Simulation summary

Q: What does GGA-PBEsol give for the (100) surface of Ag5 Br2 F3 (C2/m) (10.3 Å film)?
A: The VBM depth below vacuum is 5.8 eV.

Q: What does GGA-PBEsol give for a Cu substitutional on Ag (5-fold site) in Ag2 O7 S2 (P-1) (1 in 8)?
A: The unit-cell parameter a is 6.660 Å, the unit cell dimension b is 7.013 Å, the unit-cell edge length c is 7.136 Å, the doped-site bond distance d_avg, averaged over the 5 nearest neighbours is 2.366 Å and the volume change per atom is 0.639 %.

Task: estimate the vdW-DF3-opt2 result for the (110) surface of As2 Sb1 Se6 (C2/c) (15.8 Å film).
Answer: work function φ 5.0 eV

Q: What does r²SCAN give for the (110) surface of RuRh2Co (P4/mmm) (7.5 Å film) (remark: doubtful)?
A: The specific surface energy is 2.7 J m⁻².

Q: What does r²SCAN give for a neutral missing Si atom (site 6 of 7) in ordered Ge0.125Si0.875 (Pmn21) (32-atom cell)?
A: The average outward relaxation of the first-neighbor shell around the defect is -0.374 Å and the largest atomic shift in the host crystal is 0.904 Å.

Task: estimate the M06-SX result for Pb substituting for Si in In2Si2O7 (Fd-3m) (1 in 8).
Answer: computed maximum bandgap in the neighbourhood of the Fermi energy 3.755 eV and computed ε(lowest unoccupied) − ε(highest occupied) 3.755 eV

Q: What does HSE06 give for a neutral missing In atom in Br2 Cs1 In1 (C2/c) (32-atom cell, from the pure elements) (remark: doubtful: it includes the strain energy of another functional's geometry)?
A: The E_form is 1.0 eV.

Task: estimate the GGA-PBEsol result for a P substitutional on S in Au3 Cs1 S2 (P-3m1) (1 in 12).
Answer: total spin moment per cell 1 μ_B and largest atomic spin magnetic moment 0.235 μ_B

Task: estimate the GGA-PBEsol result for Co3 Ge2 Ru5 Si6 (P4mm).
Answer: unit-cell parameter a 2.897 Å and unit-cell edge length c 22.85 Å

Task: estimate the DD-RSH-CAM result for Ba2 In1 Lu1 O5 (Cm).
Answer: computed Eg 5.3 eV

Task: estimate the AM05 result for the (11-20) surface of LiSrP (P63/mmc) (10.9 Å film).
Answer: computed Eg 1.0 eV

Q: What does r²SCAN give for the (100) surface of PbSn4SeTe4 (I4/mmm) (8.8 Å film)?
A: The mean NN distance is 2.948 Å, the slab thickness d between the centres of the outermost atoms is 7.802 Å and the shortest interatomic distance d_min is 2.868 Å.

Task: estimate the r2SCAN+rVV10 result for a nanosheet of Cr1 P1 S4 (C2/m) (1 layer).
Answer: VBM depth below vacuum 6.1 eV

Task: estimate the r2SCAN+rVV10 result for an O substitutional on F in F1 La1 S1 (P-6m2) (1 in 18).
Answer: substitution energy 3.0 eV

Task: estimate the HSE06 result for the (010) surface of Ag1 Cl7 Cs2 (I4/mmm) (15.1 Å film).
Answer: computed Eg 1.8 eV

Q: What does HSE06 give for a neutral missing Al atom (site 1 of 3) in Al4 Pd1 Pt3 Sr2 (P-4m2) (30-atom cell)?
A: The density of states N(E) averaged over approximately EF ± 0.4 eV is 0.374 states/eV per atom.